formula, symmetry, system, functional, remark, highest zone-center phonon frequency [cm⁻¹]
monoclinic ordered Ge0.5Si0.5O2, "P2_1, monoclinic", -0.5% biaxial strain parallel to (001), PBEsol, without LO-TO splitting, 1134